DFT results

Within PBEsol, the Ir-Ni compound Ir8Ni (I4/mmm, no. 139) (+2% biaxial strain in the (110) plane, other dimensions held) is found to have a spectral reflectance at 589 nm of 76.52 %, a RI at 589 nm of 2.688, an optical constant k at λ = 589 nm of 5.675, a RI at 193 nm of 0.943 and an optical constant k at λ = 193 nm of 1.841.
Within HISS, Sc2CS (P-4m2, no. 115) (remark: doubtful) is found to have a calculated smallest valence-to-conduction band gap at the same k-point of 1.049 eV.
Within optB88-vdW, C4H9N5 (C2/c) (-1.5% biaxial strain in the (001) plane, other dimensions held) is found to have a CBM effective mass of 5.53 mₑ.
Within LC-ωPBE, NaAgI6 (P-1) (-0.75% biaxial strain in the (001) plane) (remark: doubtful: it relaxed to a cell whose proportions differ from the given one's by over 8%) is found to have a calculated bandgap of 5.42 eV.